Calculated properties

Within r2SCAN+rVV10, the reaction GeH3* → GeH2* + H* (decomposition of an adsorbed fragment; the group's H moves to a surface Si atom that is two bonds from its site) at the two atoms of one dimer (Si-GeH3 and Si-H) on otherwise adsorbate-free Si(001) 2×1 surface with one Ge atom in the subsurface directly under the adsorption site (A = 2.36 nm² per surface cell) is found to have a length of the new H-Si bond in the product of 1.49 Å.